Computed values

When BaCa (space group P-3m1, No. 164) is calculated with r2SCAN, the theoretical electronic band gap is 0.00 eV.
We ran LDA on CsAgSnCl6 (space group P312, No. 149) (+4.5% shear strain between [11-20] and [1-100]) and found that its E(ε) − E(0) is 0.674 meV per atom and its τ_shear is 0.156 GPa.
We ran PET-OMAD-S (machine-learned potential) on AgCu6In (space group P-6m2, No. 187) and found that its bulk modulus B_0 is 131 GPa.
We ran r2SCAN on Hf3Zr3As3PN2 (space group Cm, No. 8) and found that its cell volume per atom is 16.8 Å³ per atom.
When La2GaSi3 (space group Pmm2, No. 25) is calculated with HSE06, the enthalpy of formation is -0.73 eV/atom.
When SrV2PdS8 (space group P-3, No. 147) is calculated with LDA+U (remark: doubtful), the mean high-frequency relative permittivity is 17.20 and the mean long-wavelength refractive index is 4.148.
When LaCS (space group C2/m) is calculated with LDA, the cell volume per atom is 20.9 Å³ per atom.
We ran PET-MAD-S 1.6+D3(BJ) (machine-learned potential) on Li2MgCdSb2 (space group P-4m2) (remark: without LO-TO splitting) and found that its highest-frequency Γ mode without LO–TO splitting is 331 cm-1.